DFT results

1. monoclinic Ag$_{2}$AuCu$_{2}$ (Cm): PET-OMAD-S (machine-learned potential) transverse speed of sound in a polycrystal 1.653 km/s, elastic Debye temperature 227.3 K
2. orthorhombic Nb$_{3}$NiPd$_{2}$Ti$_{6}$ (Cmmm): MACE-MPA-0 (machine-learned potential) transverse speed of sound in a polycrystal 2.261 km/s, elastic Debye temperature 299.4 K
3. monoclinic Au$_{2}$Cs$_{2}$SeTe$_{3}$Zn$_{2}$ (Cm): PET-MAD-S 1.6 (machine-learned potential) transverse speed of sound in a polycrystal 1.063 km/s, elastic Debye temperature 110.1 K
4. orthorhombic Ca$_{4}$MgSTe$_{4}$ (Immm): GGA-PBEsol transverse speed of sound in a polycrystal 2.550 km/s, elastic Debye temperature 275.8 K
5. orthorhombic magnesium silicon arsenide (Pna2$_{1}$): GGA-PBEsol transverse speed of sound in a polycrystal 2.723 km/s, elastic Debye temperature 317.1 K
6. triclinic AsB$_{2}$K$_{6}$P$_{2}$Sb (P1): SevenNet-l3i5 (machine-learned potential) transverse speed of sound in a polycrystal 1.544 km/s, elastic Debye temperature 161.5 K
7. MgCd3Te3S (Cm): PET-MAD-S 1.6 (machine-learned potential) transverse speed of sound in a polycrystal 1.695 km/s, elastic Debye temperature 178.6 K
8. monoclinic BiS$_{3}$Sc (P2$_{1}$/m): GGA-PBEsol transverse speed of sound in a polycrystal 1.891 km/s, elastic Debye temperature 215.6 K